DFT results

## Cl/GaN(10-10) (single adatom, bare surface)
DFT-PBEsol results
remark: the same calculation in r2SCAN+rVV10 missed its lab check on barriers
activation energy for adatom hopping in the second easiest direction: 1.379 eV